Calculated properties

Compound  Space group  Case  Theory  Remark  Result
H-terminated 4H-SiC(0001) (one H per surface Si)  -  surface Si atom (bonded to 3 C, and to Hf of the adsorbate; 0.2 Å above the adsorbate-free surface's top heavy atom) beside the adsorbed product of the step Si-H* + Hf(NMe2)4 → Si-Hf(NMe2)3* + HNMe2, 1.02 nm⁻² coverage  r2SCAN+rVV10  the product may have lower forms  bond length Si-C 1.93 Å; bond length Si-Hf (to the adsorbate) 2.92 Å
non-polar orthorhombic (Pbcn) HfO2 with Ce on 3.12% of the cation sites  -  stress-free, one quasi-random Hf31CeO64 cell  r2SCAN+rVV10  -  shortest edge of the pseudocubic cell 4.924 Å; middle edge of the pseudocubic cell 5.211 Å; longest edge of the pseudocubic cell 5.708 Å
InGaZnO$_4$ in the amorphous phase  -  O atom (bonded to 3 In; 3.12 Å from the defect) at interstitial H (charge -1; as a hydroxyl; nearest metals Ga at 2.4 Å, In at 2.6 Å, Ga at 2.7 Å, Zn at 2.8 Å and In at 3.3 Å)  r2SCAN  such values missed their lab check; a learned potential made the glass; it may ionize in a larger cell; metals trap two of the electrons, and in HSE06 such forms are almost never as stable as charge +1  quadrupole coupling C_Q of ¹⁷O 5.32 MHz; field-gradient asymmetry η 0.66
perovskite SrTiO$_3$ with 1 La and 1 Na both substituting for Sr per 8 formula units  -  lowest-energy configuration found, zero stress, space group P$\bar{4}$m2, pseudocubic axes with a ≤ b ≤ c  LDA  not checked against measurements; functionals disagree on whether it's polar; omits the quantum motion that keeps real SrTiO3 non-polar; includes local shifts around the defects  ionic polarization from formal charges 0.0 μC/cm²
molybdenum phosphide MoP  P$\bar{6}$m2, no. 187  freestanding [2$\bar{1}$$\bar{1}$0]-oriented nanowire, 0.95 nm in diameter,, wire stoichiometry Mo$_8$P$_8$, 16 atoms in the 1D unit cell, temperature 300 K, axial current flow  PBEsol on rescaled r2SCAN geometries  not checked against measurements  ballistic conductance 4.89 G₀; ballistic conductance per cross-sectional area 0.539 ×10¹⁵ S/m²; ratio to the bulk's ballistic conductance per area 0.858; ratio to the bulk's conductivity (at the same constant relaxation time) 0.389; share of the ballistic conductance in the majority spin channel 50 %
silicon oxycarbide (amorphous, 9 at% C, 0 at% H, model formula Si$_{42}$C$_{10}$O$_{64}$)  -  one HCl molecule  r2SCAN+rVV10  not checked against measurements; the glass is a bond-switching model; for the intact gas, which may also react with the glass  solution energy at the lowest site (from the free gas, negative if bound, median over 5 cells) -0.49 eV; solution energy at the lowest site with zero-point energy (from the free gas, negative if bound, median over 5 cells) -0.45 eV
Si(100)-(2×1), with one F on each dimer atom  -  etch step (*Si)2(*SiF)GeF + HF(g) → (*Si)2GeF2 + *SiHF (HF breaking the Ge-Si dimer bond; Ge in place of the reacting Si atom), 1.18 nm² cell  r2SCAN+rVV10  -  zero-point correction to the activation barrier (from the adsorbed state) -0.09 eV; zero-point correction to the transition-state energy (relative to the separated reactants) -0.01 eV; zero-point correction to the adsorption energy before reaction 0.08 eV; zero-point correction to the reaction energy (from the separated reactants to the product) 0.02 eV
Gd,Nb-codoped polar orthorhombic HfO$_2$ (Pca2₁) with 12.5% Gd and 12.5% Nb on the cation sites  -  no applied stress, random alloy modelled by one Hf$_{24}$Gd$_4$Nb$_4$O$_{64}$ SQS, single-domain, axis convention: 1 the longest axis, 3 parallel to P on the fluorite-referenced branch  HSE06  not checked against measurements  piezoelectric constant e33 -2.02 C/m²; piezoelectric constant e31 -3.23 C/m²; piezoelectric constant e32 -2.08 C/m²; piezoelectric constant e15 -0.53 C/m²; piezoelectric constant e24 0.64 C/m²